When the gas-phase protolysis WHBr4 + H2 → WH2Br3 + HBr is calculated with transition-state theory with Eckart tunneling on CCSD(T)//ωB97X-D3(BJ) (ωB97X-V for some structures) (remark: the same calculation in ωB97M-V missed its lab check on rates; strong spin-orbit coupling is left out; its basis overbinds saddles with such heavy atoms, so the barrier is probably too low), the common logarithm of the high-pressure limiting rate coefficient in cm³ molecule⁻¹ s⁻¹ at 100 °C is -23.6, the common logarithm of the high-pressure limiting rate coefficient in cm³ molecule⁻¹ s⁻¹ at 200 °C is -21.1, the common logarithm of the high-pressure limiting rate coefficient in cm³ molecule⁻¹ s⁻¹ at 300 °C is -19.4 and the common logarithm of the high-pressure limiting rate coefficient in cm³ molecule⁻¹ s⁻¹ at 400 °C is -18.2.
We ran transition-state theory with Eckart tunneling on PBE0-D3(BJ)//ωB97X-D3(BJ) on the gas-phase ligand exchange Al(CH3)2Cl + TiCl4 → Al(CH3)Cl2 + Ti(CH3)Cl3 (remark: not checked against measurements; part of the path wasn't followed, so the barrier may be higher; overstated, as the saddle lies below the reactants) and found that its common logarithm of the high-pressure limiting rate coefficient in cm³ molecule⁻¹ s⁻¹ at 100 °C is -14.9, its common logarithm of the high-pressure limiting rate coefficient in cm³ molecule⁻¹ s⁻¹ at 200 °C is -14.9, its common logarithm of the high-pressure limiting rate coefficient in cm³ molecule⁻¹ s⁻¹ at 300 °C is -14.8 and its common logarithm of the high-pressure limiting rate coefficient in cm³ molecule⁻¹ s⁻¹ at 400 °C is -14.7.
When the metathesis reaction PtF6 + Ga(CH3)3 → Pt(CH3)F5 + Ga(CH3)2F in the gas phase is calculated with transition-state theory with Eckart tunneling on ωB97M-V//ωB97X-D3(BJ) (remark: not checked against measurements; in ωB97M-V at 300 °C it's limited by collisions, so only an upper bound; a far lower saddle may exist; overstated, as the saddle lies below the reactants; strong spin-orbit coupling is left out), the common logarithm of the high-pressure limiting rate coefficient in cm³ molecule⁻¹ s⁻¹ at 100 °C is -9.6, the common logarithm of the high-pressure limiting rate coefficient in cm³ molecule⁻¹ s⁻¹ at 200 °C is -9.6, the common logarithm of the high-pressure limiting rate coefficient in cm³ molecule⁻¹ s⁻¹ at 300 °C is -9.5 and the common logarithm of the high-pressure limiting rate coefficient in cm³ molecule⁻¹ s⁻¹ at 400 °C is -9.5.
When the gas-phase protolysis TaH2Cp2F + HF → TaHCp2F2 + H2 is calculated with transition-state theory with Eckart tunneling on ωB97M-V//ωB97X-D3(BJ) (remark: this method missed its lab check on rates), the common logarithm of the high-pressure limiting rate coefficient in cm³ molecule⁻¹ s⁻¹ at 100 °C is -20.5, the common logarithm of the high-pressure limiting rate coefficient in cm³ molecule⁻¹ s⁻¹ at 200 °C is -19.0, the common logarithm of the high-pressure limiting rate coefficient in cm³ molecule⁻¹ s⁻¹ at 300 °C is -17.9 and the common logarithm of the high-pressure limiting rate coefficient in cm³ molecule⁻¹ s⁻¹ at 400 °C is -17.2.
We ran transition-state theory with Eckart tunneling on r²SCAN-D4//ωB97X-D3(BJ) on the gas-phase abstraction SiH(CH3)3 + CH3 → SiH(CH2)(CH3)2 + CH4 and found that its common logarithm of the high-pressure limiting rate coefficient in cm³ molecule⁻¹ s⁻¹ at 100 °C is -16.9, its common logarithm of the high-pressure limiting rate coefficient in cm³ molecule⁻¹ s⁻¹ at 200 °C is -16.1, its common logarithm of the high-pressure limiting rate coefficient in cm³ molecule⁻¹ s⁻¹ at 300 °C is -15.5 and its common logarithm of the high-pressure limiting rate coefficient in cm³ molecule⁻¹ s⁻¹ at 400 °C is -15.1.
We ran transition-state theory with Eckart tunneling on CCSD(T)//ωB97X-D3(BJ) on the gas-phase proton-transfer reaction TiFI3 + HF → TiF2I2 + HI (remark: the same calculation in ωB97M-V missed its lab check on rates; its basis overbinds saddles with such heavy atoms, so the barrier is probably too low) and found that its common logarithm of the high-pressure limiting rate coefficient in cm³ molecule⁻¹ s⁻¹ at 100 °C is -18.8, its common logarithm of the high-pressure limiting rate coefficient in cm³ molecule⁻¹ s⁻¹ at 200 °C is -17.5, its common logarithm of the high-pressure limiting rate coefficient in cm³ molecule⁻¹ s⁻¹ at 300 °C is -16.6 and its common logarithm of the high-pressure limiting rate coefficient in cm³ molecule⁻¹ s⁻¹ at 400 °C is -15.9.
When the gas-phase proton-transfer reaction WO2(OH)Cl + H2O → WO2(OH)2 + HCl is calculated with transition-state theory with Eckart tunneling on ωB97M-V//ωB97X-D3(BJ) (remark: this method missed its lab check on rates), the common logarithm of the high-pressure limiting rate coefficient in cm³ molecule⁻¹ s⁻¹ at 100 °C is -19.4, the common logarithm of the high-pressure limiting rate coefficient in cm³ molecule⁻¹ s⁻¹ at 200 °C is -18.2, the common logarithm of the high-pressure limiting rate coefficient in cm³ molecule⁻¹ s⁻¹ at 300 °C is -17.4 and the common logarithm of the high-pressure limiting rate coefficient in cm³ molecule⁻¹ s⁻¹ at 400 °C is -16.8.
When the gas-phase proton-transfer reaction B(CH3)3 + CH3CH2OH → B(CH3)2(OCH2CH3) + CH4 is calculated with transition-state theory with Eckart tunneling on r²SCAN-D4//ωB97X-D3(BJ) (remark: the same calculation in ωB97M-V missed its lab check on rates), the common logarithm of the high-pressure limiting rate coefficient in cm³ molecule⁻¹ s⁻¹ at 100 °C is -24.1, the common logarithm of the high-pressure limiting rate coefficient in cm³ molecule⁻¹ s⁻¹ at 200 °C is -22.3, the common logarithm of the high-pressure limiting rate coefficient in cm³ molecule⁻¹ s⁻¹ at 300 °C is -21.0 and the common logarithm of the high-pressure limiting rate coefficient in cm³ molecule⁻¹ s⁻¹ at 400 °C is -20.0.
When the gas-phase ligand exchange Rh(hfac)(CO)2 + SiH2Cl2 → RhCl(CO)2 + SiH2ClOC(CF3)(CHC(CF3)(O)) (hfac: hexafluoroacetylacetonate) is calculated with transition-state theory with Eckart tunneling on PBE0-D3(BJ)//ωB97X-D3(BJ) (remark: not checked against measurements; a lower saddle may exist), the common logarithm of the high-pressure limiting rate coefficient in cm³ molecule⁻¹ s⁻¹ at 100 °C is -28.6, the common logarithm of the high-pressure limiting rate coefficient in cm³ molecule⁻¹ s⁻¹ at 200 °C is -25.8, the common logarithm of the high-pressure limiting rate coefficient in cm³ molecule⁻¹ s⁻¹ at 300 °C is -24.0 and the common logarithm of the high-pressure limiting rate coefficient in cm³ molecule⁻¹ s⁻¹ at 400 °C is -22.7.
We ran transition-state theory with Eckart tunneling on r²SCAN-D4//ωB97X-D3(BJ) on the gas-phase abstraction Cu(Me-amd) + O → Cu(CH3NC(CH2)NCH3) + OH (Me-amd: N,N'-dimethylacetamidinate) (remark: not checked against measurements; in ωB97M-V at 300 °C it's limited by collisions, so only an upper bound; overstated, as the saddle lies below the reactants; the pair may be trapped as a complex) and found that its common logarithm of the high-pressure limiting rate coefficient in cm³ molecule⁻¹ s⁻¹ at 100 °C is -9.2, its common logarithm of the high-pressure limiting rate coefficient in cm³ molecule⁻¹ s⁻¹ at 200 °C is -9.2, its common logarithm of the high-pressure limiting rate coefficient in cm³ molecule⁻¹ s⁻¹ at 300 °C is -9.1 and its common logarithm of the high-pressure limiting rate coefficient in cm³ molecule⁻¹ s⁻¹ at 400 °C is -9.1.
We ran transition-state theory with Eckart tunneling on CCSD(T)//ωB97X-D3(BJ) (ωB97X-V for some structures) on the gas-phase proton-transfer reaction RuCl2(CO)3 + CH3OH → Ru(CH3O)Cl(CO)3 + HCl (remark: the same calculation in ωB97M-V missed its lab check on rates; the pair may be trapped as a complex; its basis overbinds saddles with such heavy atoms, so the barrier is probably too low) and found that its common logarithm of the high-pressure limiting rate coefficient in cm³ molecule⁻¹ s⁻¹ at 100 °C is -17.2, its common logarithm of the high-pressure limiting rate coefficient in cm³ molecule⁻¹ s⁻¹ at 200 °C is -16.5, its common logarithm of the high-pressure limiting rate coefficient in cm³ molecule⁻¹ s⁻¹ at 300 °C is -16.0 and its common logarithm of the high-pressure limiting rate coefficient in cm³ molecule⁻¹ s⁻¹ at 400 °C is -15.7.
When the gas-phase proton-transfer reaction MoHCl4 + H2 → MoH2Cl3 + HCl is calculated with transition-state theory with Eckart tunneling on PW6B95-D3(BJ)//ωB97X-D3(BJ) (remark: the same calculation in ωB97M-V missed its lab check on rates; a lower saddle may exist), the common logarithm of the high-pressure limiting rate coefficient in cm³ molecule⁻¹ s⁻¹ at 100 °C is -26.0, the common logarithm of the high-pressure limiting rate coefficient in cm³ molecule⁻¹ s⁻¹ at 200 °C is -23.0, the common logarithm of the high-pressure limiting rate coefficient in cm³ molecule⁻¹ s⁻¹ at 300 °C is -21.1 and the common logarithm of the high-pressure limiting rate coefficient in cm³ molecule⁻¹ s⁻¹ at 400 °C is -19.7.
When the metathesis reaction GeH(CH2CH3)3 + Zn(C2H5)2 → Ge(CH2CH3)4 + ZnH(C2H5) in the gas phase is calculated with transition-state theory with Eckart tunneling on r²SCAN-D4//ωB97X-D3(BJ) (remark: not checked against measurements), the common logarithm of the high-pressure limiting rate coefficient in cm³ molecule⁻¹ s⁻¹ at 100 °C is -33.8, the common logarithm of the high-pressure limiting rate coefficient in cm³ molecule⁻¹ s⁻¹ at 200 °C is -30.1, the common logarithm of the high-pressure limiting rate coefficient in cm³ molecule⁻¹ s⁻¹ at 300 °C is -27.6 and the common logarithm of the high-pressure limiting rate coefficient in cm³ molecule⁻¹ s⁻¹ at 400 °C is -25.9.
When IrCl3 + SiH2Cl2 → Ir(SiH2Cl)Cl4 (gas phase, oxidative addition) is calculated with transition-state theory with Eckart tunneling on r²SCAN-D4//ωB97X-D3(BJ) (remark: the same calculation in ωB97M-V missed its lab check on rates; overstated, as the saddle lies below the reactants; may be far slower at low pressure; strong spin-orbit coupling is left out), the common logarithm of the high-pressure limiting rate coefficient in cm³ molecule⁻¹ s⁻¹ at 100 °C is -12.4, the common logarithm of the high-pressure limiting rate coefficient in cm³ molecule⁻¹ s⁻¹ at 200 °C is -13.0, the common logarithm of the high-pressure limiting rate coefficient in cm³ molecule⁻¹ s⁻¹ at 300 °C is -13.4 and the common logarithm of the high-pressure limiting rate coefficient in cm³ molecule⁻¹ s⁻¹ at 400 °C is -13.6.
We ran transition-state theory with Eckart tunneling on r²SCAN-D4//ωB97X-D3(BJ) on the metathesis reaction Al(CH3)2Cl + BBr3 → Al(CH3)BrCl + BBr2CH3 in the gas phase (remark: not checked against measurements) and found that its common logarithm of the high-pressure limiting rate coefficient in cm³ molecule⁻¹ s⁻¹ at 100 °C is -17.1, its common logarithm of the high-pressure limiting rate coefficient in cm³ molecule⁻¹ s⁻¹ at 200 °C is -16.8, its common logarithm of the high-pressure limiting rate coefficient in cm³ molecule⁻¹ s⁻¹ at 300 °C is -16.5 and its common logarithm of the high-pressure limiting rate coefficient in cm³ molecule⁻¹ s⁻¹ at 400 °C is -16.2.
We ran transition-state theory with Eckart tunneling on ωB97M-V//ωB97X-D3(BJ) on the gas-phase protonolysis of (MeCp)Rh(chd) by CH3CH2OH, giving Rh(CH3CH2O)(chd) and MeCpH (MeCpH: 1-methylcyclopentadiene, chd: 1,3-cyclohexadiene) (remark: this method missed its lab check on rates) and found that its common logarithm of the high-pressure limiting rate coefficient in cm³ molecule⁻¹ s⁻¹ at 100 °C is -34.0, its common logarithm of the high-pressure limiting rate coefficient in cm³ molecule⁻¹ s⁻¹ at 200 °C is -30.0, its common logarithm of the high-pressure limiting rate coefficient in cm³ molecule⁻¹ s⁻¹ at 300 °C is -27.4 and its common logarithm of the high-pressure limiting rate coefficient in cm³ molecule⁻¹ s⁻¹ at 400 °C is -25.6.
When RhCl(CO)2 + H2S → RhH(SH)Cl(CO)2 (gas phase, oxidative addition) is calculated with transition-state theory with Eckart tunneling on PW6B95-D3(BJ)//ωB97X-D3(BJ) (remark: the same calculation in ωB97M-V missed its lab check on rates; overstated, as the saddle lies below the reactants; may be far slower at low pressure), the common logarithm of the high-pressure limiting rate coefficient in cm³ molecule⁻¹ s⁻¹ at 100 °C is -10.7, the common logarithm of the high-pressure limiting rate coefficient in cm³ molecule⁻¹ s⁻¹ at 200 °C is -11.3, the common logarithm of the high-pressure limiting rate coefficient in cm³ molecule⁻¹ s⁻¹ at 300 °C is -11.7 and the common logarithm of the high-pressure limiting rate coefficient in cm³ molecule⁻¹ s⁻¹ at 400 °C is -12.0.
We ran transition-state theory with Eckart tunneling on CCSD(T)//ωB97X-D3(BJ) on the gas-phase protolysis PtH(CH3)2Cp + H2 → PtH2(CH3)Cp + CH4 (remark: the same calculation in ωB97M-V missed its lab check on rates; part of the path wasn't followed, so the barrier may be higher; its basis overbinds saddles with such heavy atoms, so the barrier is probably too low) and found that its common logarithm of the high-pressure limiting rate coefficient in cm³ molecule⁻¹ s⁻¹ at 100 °C is -39.0, its common logarithm of the high-pressure limiting rate coefficient in cm³ molecule⁻¹ s⁻¹ at 200 °C is -33.3, its common logarithm of the high-pressure limiting rate coefficient in cm³ molecule⁻¹ s⁻¹ at 300 °C is -29.6 and its common logarithm of the high-pressure limiting rate coefficient in cm³ molecule⁻¹ s⁻¹ at 400 °C is -27.0.
We ran transition-state theory with Eckart tunneling on r²SCAN-D4//ωB97X-D3(BJ) on the gas-phase silylation Ir(hfac)(CO)2 + Si2H6 → Ir(SiH3)(CO)2 + SiH3OC(CF3)(CHC(CF3)(O)) (hfac: hexafluoroacetylacetonate) (remark: not checked against measurements) and found that its common logarithm of the high-pressure limiting rate coefficient in cm³ molecule⁻¹ s⁻¹ at 100 °C is -25.0, its common logarithm of the high-pressure limiting rate coefficient in cm³ molecule⁻¹ s⁻¹ at 200 °C is -22.9, its common logarithm of the high-pressure limiting rate coefficient in cm³ molecule⁻¹ s⁻¹ at 300 °C is -21.5 and its common logarithm of the high-pressure limiting rate coefficient in cm³ molecule⁻¹ s⁻¹ at 400 °C is -20.5.
When the gas-phase ligand exchange GaF3 + Si(CH3)3(N(CH3)2) → Ga(N(CH3)2)F2 + SiF(CH3)3 is calculated with transition-state theory with Eckart tunneling on ωB97M-V//ωB97X-D3(BJ) (remark: not checked against measurements; overstated, as the saddle lies below the reactants), the common logarithm of the high-pressure limiting rate coefficient in cm³ molecule⁻¹ s⁻¹ at 100 °C is -9.5, the common logarithm of the high-pressure limiting rate coefficient in cm³ molecule⁻¹ s⁻¹ at 200 °C is -9.5, the common logarithm of the high-pressure limiting rate coefficient in cm³ molecule⁻¹ s⁻¹ at 300 °C is -9.9 and the common logarithm of the high-pressure limiting rate coefficient in cm³ molecule⁻¹ s⁻¹ at 400 °C is -10.7.
When the gas-phase protolysis Sc(Me-amd)Cp2 + CH3OH → Sc(CH3O)Cp2 + HMe-amd (HMe-amd: N,N'-dimethylacetamidine, Me-amd: N,N'-dimethylacetamidinate) is calculated with transition-state theory with Eckart tunneling on r²SCAN-D4//ωB97X-D3(BJ) (remark: the same calculation in ωB97M-V missed its lab check on rates; overstated, as the saddle lies below the reactants), the common logarithm of the high-pressure limiting rate coefficient in cm³ molecule⁻¹ s⁻¹ at 100 °C is -14.2, the common logarithm of the high-pressure limiting rate coefficient in cm³ molecule⁻¹ s⁻¹ at 200 °C is -14.5, the common logarithm of the high-pressure limiting rate coefficient in cm³ molecule⁻¹ s⁻¹ at 300 °C is -14.7 and the common logarithm of the high-pressure limiting rate coefficient in cm³ molecule⁻¹ s⁻¹ at 400 °C is -14.8.
We ran transition-state theory with Eckart tunneling on ωB97M-V//ωB97X-D3(BJ) on Pt(CH3)2(CO) + H2O → PtH(CH3)2(OH)(CO) (gas phase, oxidative addition) (remark: this method missed its lab check on rates; may be far slower at low pressure) and found that its common logarithm of the high-pressure limiting rate coefficient in cm³ molecule⁻¹ s⁻¹ at 100 °C is -29.0, its common logarithm of the high-pressure limiting rate coefficient in cm³ molecule⁻¹ s⁻¹ at 200 °C is -25.8, its common logarithm of the high-pressure limiting rate coefficient in cm³ molecule⁻¹ s⁻¹ at 300 °C is -23.6 and its common logarithm of the high-pressure limiting rate coefficient in cm³ molecule⁻¹ s⁻¹ at 400 °C is -22.0.
When the gas-phase protolysis of the Rh–Cp bond in Rh(CH2CHCHCH2)Cp by HCl, giving Rh(CH2CHCHCH2)Cl + CpH is calculated with transition-state theory with Eckart tunneling on r²SCAN-D4//ωB97X-D3(BJ) (remark: the same calculation in ωB97M-V missed its lab check on rates; part of the path wasn't followed, so the barrier may be higher), the common logarithm of the high-pressure limiting rate coefficient in cm³ molecule⁻¹ s⁻¹ at 100 °C is -25.1, the common logarithm of the high-pressure limiting rate coefficient in cm³ molecule⁻¹ s⁻¹ at 200 °C is -22.6, the common logarithm of the high-pressure limiting rate coefficient in cm³ molecule⁻¹ s⁻¹ at 300 °C is -20.9 and the common logarithm of the high-pressure limiting rate coefficient in cm³ molecule⁻¹ s⁻¹ at 400 °C is -19.7.
When the gas-phase reaction Hf(CH3O)(MeCp)2(CH3) + cyclo[CH2SiH2CH2SiH2] → Hf(CH2SiH2CH2SiH2(cyclo[CHCHCHCHC(CH3)]))(CH3O)(MeCp)(CH3) (second reactant: a molecular model of a carbosilane ring of two Si; surface modeled: a low-k organosilicate) is calculated with transition-state theory with Eckart tunneling on ωB97M-V//ωB97X-D3(BJ) (remark: not checked against measurements; another of the model's groups binds in the highest saddle, which may lie too low), the common logarithm of the high-pressure limiting rate coefficient in cm³ molecule⁻¹ s⁻¹ at 100 °C is -44.9, the common logarithm of the high-pressure limiting rate coefficient in cm³ molecule⁻¹ s⁻¹ at 200 °C is -38.8, the common logarithm of the high-pressure limiting rate coefficient in cm³ molecule⁻¹ s⁻¹ at 300 °C is -34.8 and the common logarithm of the high-pressure limiting rate coefficient in cm³ molecule⁻¹ s⁻¹ at 400 °C is -32.0.
We ran transition-state theory with Eckart tunneling on ωB97M-V//ωB97X-D3(BJ) on the gas-phase abstraction Ti(CH3CH(CH3)O)4 + H → Ti(CH3CH(CH3)O)3(CH3C(CH3)O) + H2 (remark: not checked against measurements) and found that its common logarithm of the high-pressure limiting rate coefficient in cm³ molecule⁻¹ s⁻¹ at 100 °C is -12.4, its common logarithm of the high-pressure limiting rate coefficient in cm³ molecule⁻¹ s⁻¹ at 200 °C is -12.0, its common logarithm of the high-pressure limiting rate coefficient in cm³ molecule⁻¹ s⁻¹ at 300 °C is -11.7 and its common logarithm of the high-pressure limiting rate coefficient in cm³ molecule⁻¹ s⁻¹ at 400 °C is -11.5.
We ran transition-state theory with Eckart tunneling on ωB97M-V//ωB97X-D3(BJ) on the metathesis reaction Si(CH3)(OCH3)3 + Al(CH3)3 → Si(CH3)2(OCH3)2 + Al(CH3O)(CH3)2 in the gas phase (remark: not checked against measurements) and found that its common logarithm of the high-pressure limiting rate coefficient in cm³ molecule⁻¹ s⁻¹ at 100 °C is -21.7, its common logarithm of the high-pressure limiting rate coefficient in cm³ molecule⁻¹ s⁻¹ at 200 °C is -20.6, its common logarithm of the high-pressure limiting rate coefficient in cm³ molecule⁻¹ s⁻¹ at 300 °C is -19.9 and its common logarithm of the high-pressure limiting rate coefficient in cm³ molecule⁻¹ s⁻¹ at 400 °C is -19.3.
When the gas-phase ligand exchange Ru(EtCp)(dmpd) + AlCl3 → Ru(dmpd)Cl + Al(EtCp)Cl2 (dmpd: 2,4-dimethylpentadienyl) is calculated with transition-state theory with Eckart tunneling on r²SCAN-D4//ωB97X-D3(BJ) (remark: not checked against measurements; in ωB97M-V at 300 °C it's limited by the products' separation, so only an upper bound; a lower saddle may exist; the pair may be trapped as a complex), the common logarithm of the high-pressure limiting rate coefficient in cm³ molecule⁻¹ s⁻¹ at 100 °C is -33.2, the common logarithm of the high-pressure limiting rate coefficient in cm³ molecule⁻¹ s⁻¹ at 200 °C is -27.8, the common logarithm of the high-pressure limiting rate coefficient in cm³ molecule⁻¹ s⁻¹ at 300 °C is -24.3 and the common logarithm of the high-pressure limiting rate coefficient in cm³ molecule⁻¹ s⁻¹ at 400 °C is -21.9.
We ran transition-state theory with Eckart tunneling on ωB97M-V//ωB97X-D3(BJ) on the gas-phase ligand exchange WH(O)2Cl + SiH4 → WH2(O)2 + SiH3Cl (remark: not checked against measurements) and found that its common logarithm of the high-pressure limiting rate coefficient in cm³ molecule⁻¹ s⁻¹ at 100 °C is -27.4, its common logarithm of the high-pressure limiting rate coefficient in cm³ molecule⁻¹ s⁻¹ at 200 °C is -24.5, its common logarithm of the high-pressure limiting rate coefficient in cm³ molecule⁻¹ s⁻¹ at 300 °C is -22.5 and its common logarithm of the high-pressure limiting rate coefficient in cm³ molecule⁻¹ s⁻¹ at 400 °C is -21.1.
When the gas-phase proton-transfer reaction InF3 + CH3SH → In(CH3S)F2 + HF is calculated with transition-state theory with Eckart tunneling on ωB97M-V//ωB97X-D3(BJ) (remark: this method missed its lab check on rates; in ωB97M-V at 300 °C it's limited by collisions, so only an upper bound; overstated, as the saddle lies below the reactants), the common logarithm of the high-pressure limiting rate coefficient in cm³ molecule⁻¹ s⁻¹ at 100 °C is -9.4, the common logarithm of the high-pressure limiting rate coefficient in cm³ molecule⁻¹ s⁻¹ at 200 °C is -9.4, the common logarithm of the high-pressure limiting rate coefficient in cm³ molecule⁻¹ s⁻¹ at 300 °C is -9.4 and the common logarithm of the high-pressure limiting rate coefficient in cm³ molecule⁻¹ s⁻¹ at 400 °C is -9.5.
We ran transition-state theory with Eckart tunneling on r²SCAN-D4//ωB97X-D3(BJ) on the gas-phase protolysis W(CH3)4(NH2)2 + NH3 → W(CH3)3(NH2)3 + CH4 (remark: the same calculation in ωB97M-V missed its lab check on rates) and found that its common logarithm of the high-pressure limiting rate coefficient in cm³ molecule⁻¹ s⁻¹ at 100 °C is -21.4, its common logarithm of the high-pressure limiting rate coefficient in cm³ molecule⁻¹ s⁻¹ at 200 °C is -20.0, its common logarithm of the high-pressure limiting rate coefficient in cm³ molecule⁻¹ s⁻¹ at 300 °C is -19.0 and its common logarithm of the high-pressure limiting rate coefficient in cm³ molecule⁻¹ s⁻¹ at 400 °C is -18.2.
We ran transition-state theory with Eckart tunneling on PBE0-D3(BJ)//ωB97X-D3(BJ) on Ta(CH3)3Cl2 + CH3 → Ta(CH3)3Cl + CH3Cl (abstraction, gas phase) (remark: not checked against measurements; strong spin-orbit coupling is left out) and found that its common logarithm of the high-pressure limiting rate coefficient in cm³ molecule⁻¹ s⁻¹ at 100 °C is -22.1, its common logarithm of the high-pressure limiting rate coefficient in cm³ molecule⁻¹ s⁻¹ at 200 °C is -20.0, its common logarithm of the high-pressure limiting rate coefficient in cm³ molecule⁻¹ s⁻¹ at 300 °C is -18.6 and its common logarithm of the high-pressure limiting rate coefficient in cm³ molecule⁻¹ s⁻¹ at 400 °C is -17.6.
When the gas-phase oxidative addition Rh(EtCp)(CO) + CH3OH → RhH(CH3O)(EtCp)(CO) is calculated with transition-state theory with Eckart tunneling on r²SCAN-D4//ωB97X-D3(BJ) (remark: the same calculation in ωB97M-V missed its lab check on rates; may be far slower at low pressure), the common logarithm of the high-pressure limiting rate coefficient in cm³ molecule⁻¹ s⁻¹ at 100 °C is -11.9, the common logarithm of the high-pressure limiting rate coefficient in cm³ molecule⁻¹ s⁻¹ at 200 °C is -12.6, the common logarithm of the high-pressure limiting rate coefficient in cm³ molecule⁻¹ s⁻¹ at 300 °C is -13.0 and the common logarithm of the high-pressure limiting rate coefficient in cm³ molecule⁻¹ s⁻¹ at 400 °C is -13.3.